crystal  space group  case  method  calculated energy band gap [eV]
Ac₂MgO₄(100) surface  I4/mmm  d_slab = 9.8 Å  HSE06  3.10